formula  symmetry  system  theory  remark  result
Ba<sub>4</sub>Ca<sub>2</sub>SnGeTe<sub>8</sub>  C2/m  +3% [001]/[010] shear strain  GLLB-SC  doubtful  harmonic average of the effective mass of holes over crystal directions 0.862 m0
double perovskite Ba<sub>2</sub>YSbO<sub>6</sub>  -  +2.25% [110]/[001] shear strain  PBEsol  doubtful  harmonic average of the effective mass of holes over crystal directions 1.258 m0
C<sub>26</sub>H<sub>12</sub>F<sub>6</sub>P<sub>2</sub>S<sub>4</sub>  P-1  -  TASK  doubtful  harmonic average of the effective mass of holes over crystal directions 4.073 m0
Ga<sub>4</sub>B<sub>4</sub>As<sub>6</sub>BiSb  Pm  -  MGGAC  -  harmonic average of the effective mass of holes over crystal directions 0.196 m0
AlN  -  +3.38% [11-20]/[1-100] shear strain  PBEsol  -  harmonic average of the effective mass of holes over crystal directions 0.692 m0; E<sub>strain</sub> 4.479 meV per atom; σ<sub>shear</sub> 4.036 GPa
Al3B2Sb5  I-4m2  -  r2SCAN  -  harmonic average of the effective mass of holes over crystal directions 0.188 m0
MgCdS<sub>2</sub>  Amm2  -  r2SCAN  doubtful  harmonic average of the effective mass of holes over crystal directions 1.089 m0
Pd<sub>2</sub>PtCd<sub>2</sub>O<sub>8</sub>  C2/m  -  r2SCAN  -  harmonic average of the effective mass of holes over crystal directions 3.180 m0; median optical transition energy E<sub>med</sub> 4.303 eV
Cs<sub>2</sub>HI  P4/mbm  +1% biaxial strain parallel to (001), zero out-of-plane strain  MS2  -  harmonic average of the effective mass of holes over crystal directions 3.777 m0; E<sub>strain</sub> 0.546 meV per atom; mean biaxial stress (tension positive) 0.204 GPa
Sr<sub>4</sub>TaVN<sub>2</sub>O<sub>6</sub>  Amm2  -  r2SCAN  doubtful  harmonic average of the effective mass of holes over crystal directions 1.161 m0
LaAl4ScO9  Cm  -  PBEsol  doubtful  harmonic average of the effective mass of holes over crystal directions 3.547 m0
Cd2ZnWO6  P21/c  +3% shear strain between [001] and [010]  PBEsol  -  harmonic average of the effective mass of holes over crystal directions 0.691 m0; E<sub>strain</sub> 1.843 meV per atom; σ<sub>shear</sub> 1.710 GPa
SrS  Pm-3m  at 3 GPa  LDA  -  harmonic average of the effective mass of holes over crystal directions 0.396 m0
NaBaHgSb  F-43m  -  LDA  doubtful  harmonic average of the effective mass of holes over crystal directions 1.357 m0
ScGeNO<sub>2</sub>  I2<sub>1</sub>2<sub>1</sub>2<sub>1</sub>  in the ScHfNO<sub>2</sub> lattice  PBEsol  -  harmonic average of the effective mass of holes over crystal directions 1.321 m0
Ga6PAs5  C2  -  MVS  -  harmonic average of the effective mass of holes over crystal directions 0.215 m0
RbCdCO<sub>3</sub>F  P-6m2  -  PBEsol+D3(BJ)  doubtful  harmonic average of the effective mass of holes over crystal directions 6.053 m0
InGaAl3Sb5  R3m  R3m order with 21% unlike pairs  r2SCAN  -  harmonic average of the effective mass of holes over crystal directions 0.162 m0; relative energy taking the R3m atomic ordering with 14% unlike-species pairs as zero -0.568 meV per atom
InGaZnO<sub>4</sub>  R3m  (11-20) plane strained biaxially by -1.5%  PBEsol  doubtful  harmonic average of the effective mass of holes over crystal directions 1.068 m0
C8H18N4O6  P21/c  -  r²SCAN+rVV10  -  harmonic average of the effective mass of holes over crystal directions 6.102 m0
CHCl<sub>3</sub>  P6<sub>3</sub>  at a pressure of 3 GPa  rVV10  doubtful  harmonic average of the effective mass of holes over crystal directions 2.768 m0
CaIrO3-type Al<sub>2</sub>O<sub>3</sub>  Cmcm  -  LMBJ  -  harmonic average of the effective mass of holes over crystal directions 1.206 m0
CdI2-type HfSe<sub>2</sub>  -  +1.5% uniaxial deformation along [1-100]  HLE17  -  harmonic average of the effective mass of holes over crystal directions 0.317 m0
K<sub>2</sub>CdGeSe<sub>4</sub>  I-4  -  LDA  -  harmonic average of the effective mass of holes over crystal directions 0.528 m0